First-principles data

Ni(ClO4)2 [Pa-3]
functional: r2SCAN+U
net magnetic moment μ: 0.00 Bohr magnetons per atom

NiGe2SiO7 [P1]
functional: DFT (PBEsol)
net magnetic moment μ: 0.00 Bohr magnetons per atom

SnCdMgGeP4 [I-4]
functional: HSE06 hybrid DFT
net magnetic moment μ: 0.00 Bohr magnetons per atom

Nb2O3F3 [I213]
functional: DFT (PBEsol)
net magnetic moment μ: 0.00 Bohr magnetons per atom

RbCrVO3F3 [P3]
functional: r2SCAN+U
remark: the magnetic order is undecided
net magnetic moment μ: 0.33 Bohr magnetons per atom

Mn2Nd2O7 [P21]
functional: r2SCAN+U
remark: 4f moments left out; the magnetic order is undecided
net magnetic moment μ: 0.55 Bohr magnetons per atom

ZnAl2SiN4 [Pmn21]
functional: HSE06 hybrid DFT
net magnetic moment μ: 0.00 Bohr magnetons per atom

AsS2 [P21]
functional: r2SCAN+rVV10
net magnetic moment μ: 0.00 Bohr magnetons per atom

Sn2Cu2YLa [P3m1]
functional: r2SCAN meta-GGA
net magnetic moment μ: 0.00 Bohr magnetons per atom

Mg2AlTi9N12 [P2/m]
functional: r2SCAN meta-GGA
net magnetic moment μ: 0.00 Bohr magnetons per atom

Hf3Y2O9 [P-1]
functional: r2SCAN meta-GGA
net magnetic moment μ: 0.00 Bohr magnetons per atom

Mg2BaSi2O7 [Cmcm]
functional: r2SCAN meta-GGA
net magnetic moment μ: 0.00 Bohr magnetons per atom

ZrBiSrCs3Te3 [P21]
functional: r2SCAN meta-GGA
net magnetic moment μ: 0.00 Bohr magnetons per atom

N3H12PbBiGe2Te4F4 [R3m]
functional: optB86b-vdW
net magnetic moment μ: 0.00 Bohr magnetons per atom

AlHg2KTe4 [C2221]
functional: r2SCAN meta-GGA
net magnetic moment μ: 0.00 Bohr magnetons per atom

MoCs3O4 [Pnma]
functional: r2SCAN+U
net magnetic moment μ: 0.00 Bohr magnetons per atom

ScMg3Al5C6 [P31m]
functional: r2SCANh
net magnetic moment μ: 0.00 Bohr magnetons per atom

RuZrSe [F-43m]
functional: r2SCAN+rVV10
net magnetic moment μ: 0.00 Bohr magnetons per atom

GaAl(H2S)BrCl5·H2O [P-1]
functional: r2SCAN+rVV10
net magnetic moment μ: 0.00 Bohr magnetons per atom

Nb3As2Te [P-6m2]
functional: r2SCAN meta-GGA
net magnetic moment μ: 0.00 Bohr magnetons per atom

Lu4ScRu3 [P4/mmm]
functional: r2SCAN meta-GGA
net magnetic moment μ: 0.00 Bohr magnetons per atom

CaFe2O4-type Co2CaO4
functional: r2SCAN+rVV10
net magnetic moment μ: 0.00 Bohr magnetons per atom

Pd2Zn [I4/mmm]
functional: DFT-LDA
net magnetic moment μ: 0.00 Bohr magnetons per atom

1T-TaSe2 [P-3m1]
functional: DFT-LDA
net magnetic moment μ: 0.00 Bohr magnetons per atom